{"compound": "La3InO6", "space_group": "No. 36", "system": "(100) face, outermost layer half a layer of O, subsurface La, half a layer of O and LaInO2", "method": "r2SCAN meta-GGA", "out-of-plane displacement of outer oxygen atoms (positive away from the slab centre) [Å]": -1.08}
{"compound": "Ca2Pd3In", "space_group": "R-3m", "system": "(01-12) surface, ending in half a plane of PdIn over Ca", "method": "r2SCAN meta-GGA", "out-of-plane displacement of outer palladium atoms (positive away from the slab centre) [Å]": -0.31, "out-of-plane displacement of outer indium atoms (positive away from the slab centre) [Å]": 0.01}